{"formula": "hydroxylated (101) face of α-cristobalite (SiO₂) bearing 4.9 Q³ silanols per nm²", "case": "etch step (*O)2SnF2 + H2O(g) → (*O)SnF2(OH) + *OH (H2O breaking the Sn-O back bond; once the site has reacted with 1 HF; Sn in place of the reacting Si atom; the site also has a dative bond to *OH), periodic slab with a lateral area of 1.63 nm²", "xc": "rev-vdW-DF2//r2SCAN+rVV10", "remark": "not checked against measurements", "adsorption energy E_ads before reaction (negative = exothermic) [eV]": -0.97, "product energy minus the sum of the isolated reactant energies [eV]": -0.26}
{"formula": "Si(111)-Cl surface", "case": "reaction SiH2(g) + Cl* → SiH2Cl* (insertion in a surface bond) at a surface Si atom, 1.15 nm² slab cell", "xc": "RPBE//r2SCAN+rVV10", "remark": "not checked against measurements; a structure isn't fully relaxed; other bonds change too", "E_ads before reaction (negative = bound) [eV]": 0.08}